[DFT-r2SCAN] oxygen vacancy (V_O) in amorphous InGaZnO4 quenched at 3 K/ps, averaged over O sites coordinated by 3 In (remark: a learned potential made the glass; not checked against measurements): energy relative to the average O site (charge +2) = -0.22 eV